Compound & Space group & System & Functional & Remark & Substitutional energy [eV] \\
\hline
Ba2Mg4InGa3 & P-4m2 & Zn substituting for Mg (site 2 of 3), 1 in 16 & r2SCAN+SOC & - & 0.1 \\
GeS2 & I-42d & Ir substituting for Ge, 1 in 10 & mBEEF & doubtful: it includes the strain energy of another functional's geometry & 2.7 \\
CrScMgS$_{4}$ & Imma, no. 74 & Ti$_{Sc}$, 1 of 4 replaced & HSE06 & - & 1.3 \\
BiSnRb & P6$_{3}$mc, no. 186 & Ga$_{Sn}$, 1 of 8 replaced & r2SCAN+rVV10 & - & 0.6 \\
Zn$_{2}$Sr$_{3}$Ba & P4mm, no. 99 & La$_{Sr}$ (13-fold site), 1 of 12 replaced & PET-OMat-S (machine-learned potential) & - & 0.1 \\
9R-barium ruthenium trioxide & - & Rb$_{Ba}$ (site 2 of 2), 1 of 6 replaced & r2SCAN+SOC & doubtful: it includes the strain energy of another functional's geometry & 3.2 \\
Hf$_{4}$S$_{5}$Se$_{3}$ & P3m1, no. 156 & Nb$_{Hf}$ (site 2 of 4), 1 of 12 replaced & HSE06+D3(BJ) & doubtful: it includes the strain energy of another functional's geometry & 2.6 \\
lithium niobite (LiNbO$_{2}$) & P6$_{3}$/mmc, no. 194 & Au$_{Nb}$, 1 of 8 replaced & PBEsol & - & 7.7 \\
CdSnAsSb & R3m & In substituting for Cd, 1 in 7 & OFR2 & doubtful: it includes the strain energy of another functional's geometry & -0.1 \\
Ga$_{2}$In$_{3}$P$_{4}$As & Cm, no. 8 & Pb$_{Ga}$ (site 2 of 2), 1 of 6 replaced & PBEsol & doubtful & 1.6 \\
chalcopyrite magnesium germanium diphosphide & - & Pt$_{Mg}$, 1 of 8 replaced & r²SCAN & - & 1.2 \\
V$_{3}$Ag$_{2}$S$_{6}$Te & P$\bar{6}$2m, no. 189 & Cu$_{Ag}$, 1 of 6 replaced & PET-OMAD-S (machine-learned potential) & - & 0.4 \\
Sn7Ge6Si3 & Pm & In substituting for Sn (site 1 of 7), 1 in 14 & MACE-MPA-0 (machine-learned potential) & - & 0.3 \\
InRuLa$_{3}$ & R3c, no. 161 & Mg$_{In}$, 1 of 6 replaced & r²SCAN & - & 1.4 \\
Zn$_{5}$Cd$_{3}$Se$_{4}$Te$_{4}$ & R3m, no. 160 & As$_{Se}$ (site 4 of 4), 1 of 12 replaced & PBEsol & doubtful: it relaxed to a cell whose proportions differ from the given one's by over 8% & 1.5 \\
In3B2As4Sb & P1 & Ge substituting for As (site 2 of 4), 1 in 16 & PBEsol & - & 0.8 \\